{"compound": "AlN (aluminum nitride)", "system": "nearest-neighbor Li(Al)–Hᵢ pair, charge +1, spin 1, about Cs symmetry, nucleus: Al with 4 N at 1.86 to 1.94 Å and 1 Li at 2.54 Å, 1.94 Å from the atom with the most spin, mean of 2 alike", "method": "r²SCAN on HSE06 geometries", "remark": "the ground state is unsure; the isotropic part lacks core polarization", "²⁷Al isotropic hyperfine coupling constant [MHz]": -12.2, "²⁷Al anisotropic hyperfine constant b (A∥ = a + 2b) [MHz]": 0.76}
{"compound": "α-Al₂O₃", "space_group": "R-3c", "system": "Na(Al), charge -1, spin 1/2, about C1 symmetry, nucleus: Al with 6 O at 1.78 to 2.03 Å, 1.96 Å from the atom with the most spin", "method": "PBEsol on HSE06 geometries", "remark": "the isotropic part lacks core polarization", "²⁷Al isotropic hyperfine coupling constant [MHz]": -11.7, "²⁷Al anisotropic hyperfine constant b (A∥ = a + 2b) [MHz]": 0.67}